Calculated properties

Se4 Sn1 Zr1 [P4̄m2], pressure: 1 GPa by PET-OMAD-S (machine-learned potential) => mean atomic volume 24.1 Å³/atom
Mo1 O8 Pb2 W1 [I4̄], (100) biaxial strain, ε = +3% by HSE06@PBE (remark: doubtful: the step to a band edge, which was taken from another method's bands, may not hold here) => theoretical smallest valence-to-conduction band gap at the same k-point 4.511 eV
Cu1 Mn1 Se7 V2 [C2], cell parameters taken from CuMnV₂S₇ by vdW-DF-C09 => DOS within ~0.4 eV of EF 0.609 states/eV per atom, spin polarization around the Fermi energy 8.63 %, maximum local spin moment 2.787 μB
O5 Ta1 V1 [I4mm] by PBEsol => heat of formation -2.43 eV atom⁻¹
Mo4 S3 Se5 [Cm], uniaxially strained by +0.5% along [010] by GFN1-xTB (tight binding) => reciprocal of the direction-averaged inverse hole effective mass 1.259 mₑ, strain energy per atom 0.191 meV per atom, σ_uniaxial (tensile > 0) 0.617 GPa
Ge1 Si1 [P3̄m1], (0001) biaxial strain, ε = -1.2% by Tersoff (force field) => mean atomic volume 20.9 Å³/atom
Pt2 S8 Ti1 Zr1, ultrathin sheet, cell parameters taken from Hf₂ZrTiS₈ by HSEsol => theoretical bandgap 1.58 eV
O6 Pb2 Sc1 V1 [Amm2] by PET-MAD-S 1.6 (machine-learned potential) => arithmetic mean of the Voigt and Reuss shear moduli 41.56 GPa, Young's modulus E in the Hill approximation 106.8 GPa, Poisson's ratio (Hill) 0.285, longitudinal wave speed cL in a polycrystal 4.327 km/s, vt (polycrystal) 2.374 km/s, elastic-constant Debye temperature TD 329.7 K
Al4 Fe1 Hg1 S8 [F4̄3m] by PBEsol => heat of formation -0.86 eV atom⁻¹
As1 In3 N1 P1 [P3m1] by PET-OMAD-S (machine-learned potential) => incompressibility 71 GPa
BaHF [F-43m] by LDA => average electron effective mass 1.58 mₑ
Ba4 O12 Sn1 Zr3 [P4/mmm], (001) biaxial strain, ε = +1% by r2SCAN => mean atomic volume 14.9 Å³/atom
Ba3 O1 Si1 [Pm3̄m] by PBE => mean atomic volume 31.5 Å³/atom
rock-salt indium antimonide [Fm3̄m] by r2SCAN => DOS within ~0.2 eV of EF 0.611 states/eV per atom, average electron speed at the Fermi level 9.771 10⁵ m/s
Cd3 N1 Pd1 [Pm3̄m] by PBEsol => DOS within ~0.2 eV of EF 0.432 states/eV per atom, direction-averaged Drude plasma frequency 4.634 eV, direction-averaged ρλ 13.69 10⁻¹⁶ Ω m²
Hf1 O8 Si1 Zr2 [Cmm2] by MACE-MPA-0 (machine-learned potential) => incompressibility 205 GPa
Se4 Sn5 Te1 [C2/m], pressure: 0.5 GPa by r2SCAN => mean atomic volume 27.9 Å³/atom
La1 Mg1 O4 Y1 [I4mm] by GW (G0W0 from PBE) => theoretical smallest valence-to-conduction band gap at the same k-point 4.425 eV
Cd3 Co1 Fe1 O6 [R3̄c] by PBE+U => a 9.703 Å, cell length c 10.28 Å
Mg4HfSiO8 [C2/m], at 4 GPa by PBE (remark: doubtful) => reciprocal of the direction-averaged inverse hole effective mass 3.324 mₑ
Co3 Ru1 [P6̄m2], pressure: 20 GPa by PBEsol => DOS within ~0.4 eV of EF 1.070 states/eV per atom, maximum local spin moment 1.506 μB
Co1 Ni2 Si6 [Immm], (001) biaxial strain, ε = -1% by GFN1-xTB (tight binding) => mean atomic volume 14.3 Å³/atom
Al4 Ge1 Mg1 N6 [Cm] by PBEsol => average electron effective mass 0.29 mₑ
Ba3Cd2As4 [C2/m], +1% biaxial strain in the (100) plane by PBEsol => theoretical bandgap 0.00 eV
AgH4GaO4 [P2/m], at 2 GPa by PBE+D3(BJ) => reciprocal of the direction-averaged inverse hole effective mass 2.323 mₑ
Fe7 La4 Si6 [Im3̄m] by PBE => heat of formation -0.31 eV atom⁻¹
Ba1 Cd1 H2 Sn1 [P3m1] by PBEsol => DOS within ~0.2 eV of EF 0.036 states/eV per atom
Ba3 P1 [P6₃/mcm], pressure: 6 GPa by r2SCAN => a 6.570 Å, cell length c 7.191 Å, calculated density 5.472 g/cm3, mean nearest-neighbour (NN) spacing 3.028 Å, shortest Ba–neighbor distance in the first coordination shell 3.028 Å, distance from barium to the furthest atom in its first coordination sphere 3.028 Å
KSn4P3O12 [R3c], +2.4% biaxial strain in the (0001) plane, other dimensions held by revTPSS (remark: doubtful: the cells may differ in a second way, such as a distortion that only some of them made, so their differences needn't come from the stated change) => average electron effective mass 1.36 mₑ
C1 O6 Si1 Sn1 [P2] by MACE-MPA-0 (machine-learned potential) => lowest optical phonon frequency at Γ (imaginary shown as negative) -144.7 cm⁻¹
HfSn3Se8 [Cmmm], at 1.5 GPa by r2SCAN => mean atomic volume 25.4 Å³/atom
Si1 Sn1 [I4̄m2], pressure: 2 GPa by r2SCAN => DOS within ~0.2 eV of EF 0.373 states/eV per atom, average electron speed at the Fermi level 12.94 10⁵ m/s